Simulation summary

Within DFT-LDA, Mo2IrAg2Pt3 (Pmm2) (-2% uniaxial strain along [001]) is found to have a D(E) averaged from about 0.2 eV below to about 0.2 eV above EF of 0.931 states/eV per atom.
Within r2SCAN meta-GGA, Pd4Cd3Ag2 (Immm) is found to have a D(E) averaged from about 0.2 eV below to about 0.2 eV above EF of 0.302 states/eV per atom.
Within LAK, Ge1 Si3 Ti3 Zr1 (Pm, monoclinic) ([100]–[010] shear strain: +3.6%) is found to have a D(E) averaged from about 0.2 eV below to about 0.2 eV above EF of 0.351 states/eV per atom.
Mg1 N1 Sn3 (Pm-3m, cubic) was studied in HSE06 hybrid DFT, where its D(E) averaged from about 0.2 eV below to about 0.2 eV above EF equals 0.663 states/eV per atom.
Within DFT (PBEsol), Ca1 Pd1 Sn2 (Cmcm, orthorhombic) (under 4 GPa) is found to have a D(E) averaged from about 0.2 eV below to about 0.2 eV above EF of 0.328 states/eV per atom.
Within DFT (PBEsol), Sn3 Te5 Zn2 (R-3m, rhombohedral) (under 4 GPa) is found to have a D(E) averaged from about 0.2 eV below to about 0.2 eV above EF of 0.213 states/eV per atom.
Within DFT-LDA, In1 Ir2 U2 (P4/mbm, tetragonal) is found to have a D(E) averaged from about 0.2 eV below to about 0.2 eV above EF of 2.106 states/eV per atom, a DOS spin polarization near EF of 28.80 % and a largest single-site spin moment (m_max) of 0.308 μ_B.
Co7 Hf1 (P-6m2, hexagonal) was studied in HSE06 hybrid DFT (remark: doubtful: it relaxed to a cell whose proportions differ from the given one's by over 8%), where its D(E) averaged from about 0.2 eV below to about 0.2 eV above EF equals 0.321 states/eV per atom, its DOS spin polarization near EF equals -8.51 % and its largest single-site spin moment (m_max) equals 2.119 μ_B.
Within BEEF-vdW, Cu2 Rh5 (Immm, orthorhombic) (keeping the Co5Cu2 lattice) is found to have a D(E) averaged from about 0.2 eV below to about 0.2 eV above EF of 0.990 states/eV per atom.
Within HSE06 hybrid DFT, Al2 Cu1 Ni1 (P4/mmm, tetragonal) ((001) biaxial strain, ε = -1%) is found to have a D(E) averaged from about 0.2 eV below to about 0.2 eV above EF of 0.174 states/eV per atom, a Fermi velocity averaged over the Fermi surface of 12.60 10⁵ m/s, an E(ε) − E(0) of 1.441 meV per atom and a half-trace of the in-plane stress tensor (compression negative) of -1.439 GPa.
Within WC, TiC (P-6m2) is found to have a D(E) averaged from about 0.2 eV below to about 0.2 eV above EF of 0.201 states/eV per atom, a Fermi velocity averaged over the Fermi surface of 2.433 10⁵ m/s and a total energy with respect to the NaCl-type structure of 698.2 meV per atom.
Within r2SCAN meta-GGA, Al5 Au1 Mo1 W1 (Pmm2, orthorhombic) is found to have a D(E) averaged from about 0.2 eV below to about 0.2 eV above EF of 0.180 states/eV per atom, a Voigt–Reuss–Hill shear modulus of 100.5 GPa, a Young's modulus E in the Hill approximation of 250.6 GPa, a Poisson's ratio (Hill) of 0.246, a longitudinal wave velocity of the polycrystalline aggregate of 5.960 km/s and a transverse elastic wave velocity in the polycrystal of 3.457 km/s.
Within r2SCAN meta-GGA, Al1 Nb3 (P4/mmm, tetragonal) ([110]–[001] shear strain: +3%) is found to have a D(E) averaged from about 0.2 eV below to about 0.2 eV above EF of 0.625 states/eV per atom, an E(ε) − E(0) of 2.392 meV per atom and a shear stress τ of 1.531 GPa.
Mo1 W2 (Cmcm, orthorhombic) (+2.4% equibiaxial strain in (001), other strain components zero) was studied in HSE06 hybrid DFT, where its D(E) averaged from about 0.2 eV below to about 0.2 eV above EF equals 0.360 states/eV per atom.
Au4CuBi4 (I-42m) was studied in r2SCAN+D3(BJ)+SOC, where its D(E) averaged from about 0.2 eV below to about 0.2 eV above EF equals 0.441 states/eV per atom.
Cd2 Pt1 Sn1 (Cmc21, orthorhombic) (ε_[001] = +1%, uniaxial) was studied in optB88-vdW, where its D(E) averaged from about 0.2 eV below to about 0.2 eV above EF equals 0.347 states/eV per atom.
Within r2SCAN meta-GGA, TaTiNb4Ge4 (P4/m) (+2.25% biaxial strain in the (110) plane, other dimensions held) is found to have a D(E) averaged from about 0.2 eV below to about 0.2 eV above EF of 0.523 states/eV per atom, an E(ε) − E(0) of 20.57 meV per atom and a half-trace of the in-plane stress tensor (compression negative) of 8.592 GPa.
Within vdW-DF-C09, ordered Mo0.5W0.5Pt2 (C2/m, monoclinic) ((100) biaxial strain, ε = -0.8%) is found to have a D(E) averaged from about 0.2 eV below to about 0.2 eV above EF of 0.570 states/eV per atom.
Within BLYP, Sr2Ni2SiGe5 (Amm2) is found to have a D(E) averaged from about 0.2 eV below to about 0.2 eV above EF of 0.370 states/eV per atom.
YScNb3C4 (Cm) (+2.4% biaxial strain in the (001) plane) was studied in HISS, where its D(E) averaged from about 0.2 eV below to about 0.2 eV above EF equals 0.258 states/eV per atom.
Within r2SCAN meta-GGA, Au1 Ca1 Ge2 (Cmcm, orthorhombic) (keeping the SrAuGe2 lattice) is found to have a D(E) averaged from about 0.2 eV below to about 0.2 eV above EF of 0.351 states/eV per atom.
MgHf3N (Pm-3m) was studied in WC, where its D(E) averaged from about 0.2 eV below to about 0.2 eV above EF equals 0.558 states/eV per atom, its Voigt–Reuss–Hill shear modulus equals 70.50 GPa, its Young's modulus E in the Hill approximation equals 182.5 GPa, its stiffness matrix element C11 equals 250.1 GPa, its stiffness matrix element C12 equals 96.58 GPa and its stiffness matrix element C44 equals 66.59 GPa.
Cd1 Pd7 (Fm-3m, cubic) (+2.4% equibiaxial strain in (110), other strain components zero) was studied in r2SCAN meta-GGA, where its D(E) averaged from about 0.2 eV below to about 0.2 eV above EF equals 1.419 states/eV per atom, its E(ε) − E(0) equals 19.18 meV per atom and its half-trace of the in-plane stress tensor (compression negative) equals 7.753 GPa.
Within DFT-LDA, Ba2Pt2Au2BiAsP2 (P4mm) (remark: doubtful) is found to have a D(E) averaged from about 0.2 eV below to about 0.2 eV above EF of 0.306 states/eV per atom.
Within r2SCAN+SOC, Pt1 S6 V2 (C2/m, monoclinic) (under 6 GPa) is found to have a D(E) averaged from about 0.2 eV below to about 0.2 eV above EF of 0.171 states/eV per atom.
Within HSE06 hybrid DFT, LaAu2Li2 (I4/mmm) (+0.8% biaxial strain in the (001) plane) is found to have a D(E) averaged from about 0.2 eV below to about 0.2 eV above EF of 0.454 states/eV per atom.
Ta3Mo5 (Imm2) (at 2 GPa) was studied in DFT (PBEsol), where its D(E) averaged from about 0.2 eV below to about 0.2 eV above EF equals 0.483 states/eV per atom.
Within r2SCAN meta-GGA, Ir1 Rh1 Si2 (P21/m, monoclinic) (remark: doubtful: the average over energy may be far from the value at the Fermi level itself, and can even change the other way) is found to have a D(E) averaged from about 0.2 eV below to about 0.2 eV above EF of 0.321 states/eV per atom.
ZnPb3S3Se (Pmmm) was studied in r2SCAN meta-GGA, where its D(E) averaged from about 0.2 eV below to about 0.2 eV above EF equals 0.023 states/eV per atom.
Fe5 Ge1 (P-3m1, trigonal) was studied in r2SCAN meta-GGA, where its D(E) averaged from about 0.2 eV below to about 0.2 eV above EF equals 0.587 states/eV per atom, its DOS spin polarization near EF equals -45.46 % and its largest single-site spin moment (m_max) equals 2.741 μ_B.
Au1 F6 Mn1 (R-3, rhombohedral) was studied in TM, where its D(E) averaged from about 0.2 eV below to about 0.2 eV above EF equals 0.512 states/eV per atom, its DOS spin polarization near EF equals 99.98 % and its largest single-site spin moment (m_max) equals 2.752 μ_B.
Within MS0, Co3 Fe2 Ni2 Pd1 (Cmmm, orthorhombic) is found to have a D(E) averaged from about 0.2 eV below to about 0.2 eV above EF of 0.391 states/eV per atom, a DOS spin polarization near EF of -30.88 % and a largest single-site spin moment (m_max) of 2.990 μ_B.